Simulation summary

Q: What does LAK with a full core hole on r²SCAN geometries give for an O atom (neighbours Zn at 1.86 Å (which has 4 O), In at 2.07 Å (5 O), In at 2.09 Å (5 O); 1.98 Å from the defect) at an O vacancy (charge +2; the missing O was bonded to 2 In, 1 Ga and 1 Zn; nearest metals In at 2.5 Å, Zn at 2.5 Å, In at 2.6 Å, Ga at 3.1 Å and Ga at 3.1 Å) in non-crystalline In–Ga–Zn oxide with [In]:[Ga]:[Zn] = 3:2:1 (1 eV broadening, energy scale calibrated to ZnO's measured peak) (remark: such values missed their lab check; a learned potential made the glass)?
A: The onset of the O K-edge absorption (where the cross-section reaches 0.25 Mb) is 531.71 eV, the centroid of the O K-edge absorption (over 528 to 548 eV) is 538.24 eV, the peak energy of the O K-edge absorption (1st of 3 peaks) is 533.9 eV, the peak energy of the O K-edge absorption (2nd of 3 peaks) is 536.6 eV and the peak energy of the O K-edge absorption (3rd of 3 peaks) is 543.1 eV.